Computed values

Compound  Space group  experiment  Functional  Result
Zr4MoCu3  P4/mmm  -  r2SCAN  EFG Vzz (Mo) 8.21 ×10²¹ V/m²; EFG asymmetry (Mo) 0.00; unsigned quadrupole coupling constant (QCC) of Mo 4.37 MHz; highest nuclear quadrupole resonance frequency of molybdenum 1.31 MHz
Na₂PbNpCl₈  P2/m, monoclinic  -  r2SCAN+U  magnetic moment per atom 0.2 μB/atom
Cr2S3  P-1  Cr2S3 (phase not stated): cohesive energy = 4.05 eV per atom (heats of formation); Cr2S3 (rhombohedral, R-3): density = 3.922 g/cm³ (x-ray)  r2SCAN  energy above the convex hull 16 meV/atom; cohesive energy 4.20 eV atom⁻¹; volumetric mass density 3.90 g/cm³
YScZn  P4/nmm, tetragonal  -  r2SCAN  rigidity modulus 30.3 GPa; Young's modulus E 78.0 GPa; negative ratio of transverse to axial strain 0.29; volumetric mass density 4.61 g/cm³; bulk modulus of elasticity 60.1 GPa; AU 0.45
TlPbIn₂Br₆  R3, rhombohedral  -  HSE06  maximum magnitude of the atomic-sphere moment μ(In) 0.30 μB
La₂Rh₄SnGe₃  P4̄m2, tetragonal  -  r2SCAN  occupation n_4p per Ge atom 2.7; DOS-weighted average of E − EF over occupied Ge 4p states -3.40 eV
LiAc₃Ru₂O₉  P3̄m1, trigonal  -  r2SCAN  minimum ruthenium–oxygen bond distance d_min 1.94 Å; minimum lithium–oxygen bond distance d_min 2.03 Å; minimum actinium–oxygen bond distance d_min 2.72 Å
BaPd₂P₄  I4/mmm, tetragonal  -  r2SCAN  unscreened Drude plasma frequency ħω_p 2.92 eV; minimum unscreened plasma energy over polarizations 2.54 eV; ħω of the lowest plasmon 14.06 eV; solar energy absorption of an opaque layer 57 %; T_vis of a 10 nm film 40 %; spectral width of the indefinite-permittivity range 0.00 eV
Sc₂CrGa₃  P6₃/mmc, hexagonal  -  r2SCAN  unsigned quadrupole coupling constant (QCC) of Cr 4.16 MHz; highest nuclear quadrupole resonance frequency of chromium 2.08 MHz; EFG Vzz (Ga) -7.97 ×10²¹ V/m²; EFG asymmetry (Ga) 0.04; unsigned quadrupole coupling constant (QCC) of Ga 32.9 MHz; highest nuclear quadrupole resonance frequency of gallium 16.5 MHz
LaIrAl₂  R3̄m, rhombohedral  -  r2SCAN  occupation n_5d per La atom 2.1; DOS-weighted average of E − EF over occupied La 5d states -1.71 eV; occupation n_4f per La atom 0.1; DOS-weighted average of E − EF over occupied La 4f states -1.55 eV; occupation n_5d per Ir atom 8.2; DOS-weighted average of E − EF over occupied Ir 5d states -2.82 eV
pyroxene-type BiGaO₃  -  -  GW (G0W0 from r2SCAN)  computed Eg 3.5 eV
C₁₁H₉ClN₂O₂  P1̄, triclinic  -  HSE06  computed Eg^dir 3.93 eV; bandgap calculated with spin–orbit coupling (SOC) 3.93 eV